DFT results

PET-MAD-S 1.6+D3(BJ) (machine-learned potential) gives BaCaHgP₂ [Cmc2₁] a cell volume per atom of 25.8 A^3/atom.